L12 Pd3Pt (Pm-3m) by r2SCAN → Curie point 228 K, magnetic ordering temperature in the mean-field approximation 278 K, TCW 278 K, bandwidth of spin-wave excitations 636 meV
SnI2O6F2 (P21) by r2SCAN+rVV10 → C46 1.6 GPa
indium chromium oxide (In3CrO6) (R-3) by r2SCAN+U → band gap pressure coefficient 14.6 meV/GPa, computed volume deformation potential of the band gap aV -2.61 eV, computed volume deformation potential of the minimum direct band gap -2.58 eV, logarithmic volume derivative of the magnetic moment 0.19, bulk modulus −V(∂P/∂V) 179 GPa
Sn4AsTe2S (P2/m) by r2SCAN+rVV10 → 3p-projected local density of states at the Fermi level per eV per sulfur atom 0.18
copper gold aluminum sulfide (Cu2AuAlS4) (I-42m) by r2SCAN → total spin mag. moment incl. SO coupling 0.00 μB per formula unit
Rb2TlZrOF5 (I4mm) by r2SCAN → shortest Zr–O bond length 1.89 Å, shortest Zr–F bond length 2.06 Å, shortest Tl–O bond length 2.53 Å, shortest Rb–F bond length 3.14 Å
CaIn5O8 (F-43m) by r2SCAN → ε″ (interband, 0.5 eV) 0.00, ε″ (interband, 0.75 eV) 0.00, ε″ (interband, 1 eV) 0.01, ε″ (interband, 1.25 eV) 3.4, ε″ (interband, 1.5 eV) 2.4, ε″ (interband, 2 eV) 0.97
cesium tetraiodomercurate(II) (P21/m) by r2SCAN → bandgap (r2SCAN, SOC not included) 2.26 eV
Li-Ba-In compound LiBaIn (I4/mmm) by r2SCAN → ε″ (interband, 3 eV) 6.5, ε″ (interband, 5 eV) 3.6
neodymium nickel phosphide (NdNiP) (P63/mmc) by r2SCAN → mean interband ε″ (800–2500 nm) 20
Cr-Co-Rh compound Cr6CoRh5 (Immm) by r2SCAN → E_form -0.08 eV atom⁻¹
Y-Ir-Ga compound Y2Ir2Ga (C2/c) by r2SCAN → D(EF) with spin-orbit interaction 0.63 per eV per atom